Compound; Symmetry; System; Method; Remark; Result
LaLu3S4F4; Imm2; -; r²SCAN+D4; -; mh* (harmonic average over directions) 0.564 m₀
RbScMnCl6; P312; -; r²SCAN; doubtful; mh* (harmonic average over directions) 5.635 m₀
Mg2Cd3S3Se2; R3m; -; BLYP; -; "mh* (harmonic average over directions) 0.379 m₀; modulus of rigidity (Hill average) 18.11 GPa; Hill-averaged Young's modulus 48.44 GPa; C11 79.47 GPa; C12 37.12 GPa"
Ba2SiS4; P21/m; -; AM05; doubtful; mh* (harmonic average over directions) 0.791 m₀
CaMg2P2O8; P-3; -; PBEsol; doubtful; mh* (harmonic average over directions) 3.922 m₀
InGa4P5; Imm2; -; r²SCAN+D3(BJ)-ATM; -; mh* (harmonic average over directions) 0.261 m₀
SrGa2Ge2O8; P-3; -; r²SCAN; doubtful; mh* (harmonic average over directions) 5.655 m₀
YSc2AlN4; Cmmm; -; r²SCAN; -; mh* (harmonic average over directions) 0.385 m₀
B2NP; P-4m2; (001)-plane biaxial strain: +2.4%, cell clamped out of plane; PBEsol; -; "mh* (harmonic average over directions) 0.283 m₀; strain energy per atom 16.01 meV/atom; direction-averaged in-plane stress σip (positive for tension) 12.08 GPa"
Mg2Cd2TeS3; Cm; -; r²SCAN; doubtful; mh* (harmonic average over directions) 0.524 m₀
Ga2AsPSe6Te2; P1; -; HLE17; doubtful; mh* (harmonic average over directions) 0.364 m₀
NaBrF4; I-4; -; TASK; doubtful; mh* (harmonic average over directions) 7.106 m₀
Ti2S4Br3Cl; P1; -; LDA; -; mh* (harmonic average over directions) 1.235 m₀
Cd2HgSnS4; Pmm2; -; WC; -; mh* (harmonic average over directions) 1.229 m₀
In3Ga5P8; P3m1; -; OFR2; -; mh* (harmonic average over directions) 0.285 m₀
TlPS2Se2; P1; -; N12; doubtful; mh* (harmonic average over directions) 0.726 m₀
Si2TeS3; C2; -; r²SCAN; -; "mh* (harmonic average over directions) 1.685 m₀; modulus of rigidity (Hill average) 18.40 GPa; Hill-averaged Young's modulus 44.78 GPa; highest Gamma-point phonon wavenumber of the calculated cell 523.7 cm⁻¹; excess enthalpy over a mechanical mixture of I-42d SiS2 and I-42d SiTe2 32.13 meV/atom; Poisson's ratio νH in the Hill approximation 0.217"
VSn3O8; Immm; -; HSEsol; doubtful; mh* (harmonic average over directions) 2.432 m₀
RbNaTe; P4/nmm; -; r²SCAN; doubtful; mh* (harmonic average over directions) 1.092 m₀
CdTiBr6; R-3; -; BEEF-vdW; -; "mh* (harmonic average over directions) 1.112 m₀; modulus of rigidity (Hill average) 10.58 GPa; Hill-averaged Young's modulus 26.98 GPa; C11 32.56 GPa; C12 11.14 GPa"
Cd3Al2GaSb3Te3; Cm; -; r²SCAN; -; "mh* (harmonic average over directions) 0.164 m₀; excess enthalpy over a mechanical mixture of R3m CdAlSbTe and R3m CdGaSbTe 0.853 meV/atom"
YAgSe2; P2/m; -; PBEsol; -; "mh* (harmonic average over directions) 0.307 m₀; modulus of rigidity (Hill average) 20.06 GPa; Hill-averaged Young's modulus 53.34 GPa; Poisson's ratio νH in the Hill approximation 0.330; longitudinal wave speed cL in a polycrystal 3.666 km/s"
Ir4Bi4TeSe3; R3; -; r²SCAN; -; mh* (harmonic average over directions) 0.316 m₀
Fr2NaH3; I4/mmm; -; r²SCAN; -; mh* (harmonic average over directions) 2.351 m₀
LaAlOTe2; Pca21; -; r²SCAN; -; "mh* (harmonic average over directions) 0.508 m₀; modulus of rigidity (Hill average) 28.21 GPa; Hill-averaged Young's modulus 71.25 GPa; highest Gamma-point phonon wavenumber of the calculated cell 458.6 cm⁻¹; Poisson's ratio νH in the Hill approximation 0.263; longitudinal wave speed cL in a polycrystal 3.936 km/s"
In3Ga4P6As; R3m; -; HLE16; -; mh* (harmonic average over directions) 0.260 m₀
CdLa2SiO6; R-3; -; EV93; doubtful; mh* (harmonic average over directions) 2.124 m₀
Al6GaP4As3; R3m; -; r²SCAN+D3(BJ)-ATM; -; mh* (harmonic average over directions) 0.322 m₀
K4ZnSb2; R-3m; -; AK13; doubtful; mh* (harmonic average over directions) 4.858 m₀
CsTlCuAgBr3Cl; P1; -; r²SCAN; -; "mh* (harmonic average over directions) 1.674 m₀; highest Gamma-point phonon wavenumber of the calculated cell 370.0 cm⁻¹; excess enthalpy over a mechanical mixture of P1 CsTlCu2Br3Cl and P1 CsTlAg2Br3Cl -5.634 meV/atom"
CsBaSb; P4/nmm; -; PBEsol; -; "mh* (harmonic average over directions) 0.835 m₀; modulus of rigidity (Hill average) 5.03 GPa; Hill-averaged Young's modulus 13.34 GPa; C11 22.30 GPa; C12 3.41 GPa"
Mg2CdZnS4; P-4m2; -; PBEsol; doubtful; mh* (harmonic average over directions) 0.513 m₀